First-principles data

Calculations on a Cd dopant on an In site (Cd_In) in ordered PdIn₀.₇₅Al₀.₂₅ in R3 (sublattice concentration 1/12) with SevenNet-l3i5 (machine-learned potential) yield a substitution energy of 0.24 eV.

Calculations on MgB₂GeO₆ in R-3 with HSE06 yield a formation energy from the elements of -2.36 eV per atom.